Calculated properties

Crystal & Symmetry & System & Theory & Lowest q = 0 optical phonon frequency ν$_{opt}$ (minus sign if imaginary) [cm⁻¹] \\
\hline
trigonal TiSnS$_{4}$ (titanium tin sulfide) & #156 & (0001) in-plane biaxial strain of -3%, no out-of-plane cell relaxation & rVV10 & 27.22 \\